{"formula": "tetragonal ZnRuAs", "sg": "P4/nmm, tetragonal", "xc": "PBEsol", "density of states within about 0.2 eV of the Fermi energy [states/eV per atom]": 0.448, "G_VRH [GPa]": 61.65, "Hill Young's modulus EH [GPa]": 161.8, "C11 [GPa]": 238.5, "C12 [GPa]": 96.97, "C13 [GPa]": 90.76}
{"formula": "TaCrSiC3", "sg": "P3m1", "case": "on the lattice of TaMoSiC3", "xc": "TM", "density of states within about 0.2 eV of the Fermi energy [states/eV per atom]": 0.468, "spin polarisation near the Fermi level [%]": 0.43, "highest spin magnetic moment among all atomic sites [μ_B]": 1.943}
{"formula": "cubic Li2PtSn", "sg": "F-43m, cubic", "xc": "optB88-vdW", "density of states within about 0.2 eV of the Fermi energy [states/eV per atom]": 0.344, "mean carrier speed at the Fermi energy [10⁵ m/s]": 9.282, "Drude plasma energy ħω_p averaged over directions [eV]": 6.954, "product of resistivity and electron mean free path, averaged over directions [10⁻¹⁶ Ω m²]": 9.655}
{"formula": "rhombohedral LaAgNiZn", "sg": "R3m, rhombohedral", "xc": "PBEsol", "density of states within about 0.2 eV of the Fermi energy [states/eV per atom]": 0.646, "mean carrier speed at the Fermi energy [10⁵ m/s]": 4.304, "G_VRH [GPa]": 27.19, "Hill Young's modulus EH [GPa]": 73.40, "C11 [GPa]": 128.7, "C12 [GPa]": 70.72}
{"formula": "tetragonal TiMoSi4", "sg": "P4/mmm, tetragonal", "xc": "LDA", "density of states within about 0.2 eV of the Fermi energy [states/eV per atom]": 0.331}
{"formula": "tetragonal ZrIrIn5", "sg": "P4/mmm, tetragonal", "xc": "HSE03", "density of states within about 0.2 eV of the Fermi energy [states/eV per atom]": 0.377}
{"formula": "tetragonal Zr3AgZn2", "sg": "P4/mmm, tetragonal", "case": "+0.8% biaxial strain parallel to (001)", "xc": "HSE06", "density of states within about 0.2 eV of the Fermi energy [states/eV per atom]": 0.521, "ΔE vs. the undeformed cell [meV atom⁻¹]": 0.907, "half-trace of the in-plane stress tensor (compression negative) [GPa]": 0.691}
{"formula": "orthorhombic Ru2RhNiAl4", "sg": "Pmm2, orthorhombic", "case": "uniaxial [100] strain of -2%", "xc": "r²SCAN", "remark": "doubtful: the average over energy may be far from the value at the Fermi level itself, and can even change the other way", "density of states within about 0.2 eV of the Fermi energy [states/eV per atom]": 0.208}
{"formula": "tetragonal RuCu", "sg": "I41/amd, tetragonal", "xc": "r²SCAN", "density of states within about 0.2 eV of the Fermi energy [states/eV per atom]": 0.976, "mean carrier speed at the Fermi energy [10⁵ m/s]": 3.356, "Drude plasma energy ħω_p averaged over directions [eV]": 5.334, "Drude ħω_p (ab-plane component) [eV]": 5.653, "free-carrier plasma energy in the c direction [eV]": 4.630, "product of resistivity and electron mean free path, averaged over directions [10⁻¹⁶ Ω m²]": 6.689}
{"formula": "tetragonal In2At3", "sg": "I41/amd, tetragonal", "xc": "LDA", "remark": "doubtful: the k-mesh, or the interpolation on it, may be too coarse", "density of states within about 0.2 eV of the Fermi energy [states/eV per atom]": 0.207}
{"formula": "cubic PdAg", "sg": "Pm-3m, cubic", "xc": "LDA", "remark": "doubtful: the average over energy may be far from the value at the Fermi level itself, and can even change the other way", "density of states within about 0.2 eV of the Fermi energy [states/eV per atom]": 0.722}
{"formula": "tetragonal Mn3Pd2", "sg": "P4/mmm, tetragonal", "xc": "LDA", "remark": "not the ground state; doubtful", "density of states within about 0.2 eV of the Fermi energy [states/eV per atom]": 0.893, "spin polarisation near the Fermi level [%]": -6.56, "highest spin magnetic moment among all atomic sites [μ_B]": 3.652}